DFT-r2SCAN gives a (110)-oriented L10 VPt surface (9.4 Å film) a nearest-neighbor distance averaged over all atoms of 2.617 Å, a geometric slab thickness excluding atomic radii of 7.502 Å and a shortest nearest-neighbor distance of 2.555 Å.
DFT-PBEsol gives Pb_W (site 2 of 2) in Ti3Nb2W2N7 (#156) (12.5% Pb) a density of states within about 0.4 eV of the Fermi energy of 0.402 states/eV per atom.
DFT-r2SCAN gives Zr3Ti3CoSe2 (P-62m) a theoretical bandgap of 0.0 eV.
DFT-PBEsol predicts that a (110)-oriented TaNbSn surface (#107) (12.4 Å film) has a density of states within about 0.2 eV of the Fermi energy of 1.080 states/eV per atom.